Computed values

We ran LDA on r2SCAN geometries on the single Shockley stacking fault (2,4) on (0001) in SiC in P63mc (6H polytype, Zhdanov numbers counted towards the Si face) and found that its electron potential-energy step across the fault, towards the cation face is 0.000 eV.